K₂SiO₂(NH₂)₂ [No. 14], holes by r2SCAN + spin-orbit coupling (remark: The holes are so heavy that they may hop rather than move in bands, which the calculation assumes) → Seebeck coefficient α for a doping density of 1e+18/cm³ at 300 K 789 uV/K, Seebeck coefficient α for a doping density of 1e+19/cm³ at 300 K 591 uV/K, Seebeck coefficient α for a doping density of 1e+20/cm³ at 300 K 393 uV/K, Seebeck coefficient α for a doping density of 1e+21/cm³ at 300 K 195 uV/K
SrAl2Si2 [P-3m1] by DFT (r2SCAN) → Sr phonon band center 113 cm^-1, Al phonon band center 253 cm^-1, Si phonon band center 274 cm^-1
Ba₂Sc₂O₅ [No. 123], at T = 300 K by DFT (r2SCAN) → frequency below which phonons contribute 50% of κL in 100 nm grains 154 cm^-1, frequency below which phonons contribute 90% of κL in 100 nm grains 395 cm^-1
PbZrS3 [Pnma], at 300 K by DFT (r2SCAN) → κ_lat (a axis) 0.63 W/(m·K), κ_lat (b axis) 2.6 W/(m·K), c-axis lattice thermal conductivity 0.54 W/(m·K)